Computed values

compound	case	functional	remark	result
α-quartz O2Si	S-vacancy pair (SO–VO), total magnetic moment 1 μB for q = -1 and 0 μB for q = -2, metastable configuration at q = -2	DD-r²SCAN	the same atoms are lower as another defect; such values missed their lab check	free-to-bound emission linewidth at 0 K (hole capture in charge state -2) 0.70 eV
NiAl(110) with 6.5 Cl per nm² on its terrace	etch step *AlCl2 + *Cl → AlCl3(g) (the Al is an adatom, and takes Cl from the terrace), 0.92 nm² cell	r²SCAN+rVV10	not checked against measurements; another form of the site takes a further ligand with no barrier	ΔEr for forming the separated products 1.68 eV; energy of reaction to the adsorbed products, desorption energy not included -0.12 eV; reaction energy to the adsorbed product in its lowest form found -0.60 eV